Crystal; Symmetry; System; Functional; Remark; Isotropic hyperfine interaction with the ²⁹Si nucleus [MHz]; Silicon-29 dipolar hyperfine coupling constant (A∥ − A_iso)/2 [MHz]
diamond cubic Si; Fd-3m; Pt on Si's site next to interstitial Na, charge 0, spin 1/2, about C1 symmetry, nucleus: Si with 1 Pt at 2.32 Å and 3 Si at 2.33 to 2.38 Å, 2.32 Å from the atom with the most spin; DD-PBE0 on HSE06 geometries; "the ground state is unsure; the isotropic part lacks core polarization"; -46.8; -10.9
zincblende GeSi; F-43m; interstitial H atom next to Sn substituting for Ge, an ordered alloy, charge 0, spin 1/2, about C3v symmetry, nucleus: Si with 4 Ge at 2.40 to 2.41 Å and 1 H at 2.53 Å, 5.93 Å from the atom with the most spin, mean of 3 alike; r2SCAN on HSE06 geometries; "this charge is never the stable one; sensitive to the k-mesh; the isotropic part lacks core polarization"; -5.44; -3.55
4H-carborundum; -; interstitial Au atom, 4H polytype, charge 0, spin 1/2, about C1 symmetry, nucleus: Si with 4 C at 1.81 to 1.90 Å, 2.69 Å from the atom with the most spin; r2SCAN on HSE06 geometries; "this charge is never the stable one; the isotropic part lacks core polarization"; -17.4; -0.52
low quartz (silicon(IV) oxide); -; interstitial Li atom next to B substituting for Si, charge +1, spin 1/2, about C1 symmetry, nucleus: Si with 4 O at 1.60 to 1.63 Å, 3.45 Å from the atom with the most spin; HSE; the isotropic part lacks core polarization; 2.21; -0.45